DFT (r2SCAN) gives YbRhGaGe (#62) a G-modulus of 38 GPa and a Young's modulus E of 100 GPa.
DFT (r2SCAN) gives Na3AgMg4(PO4)4·4H2O (#1) an energy gain upon hole self-trapping of 1.35 eV and a single-particle level of the hole polaron measured from the VBM of 2.82 eV.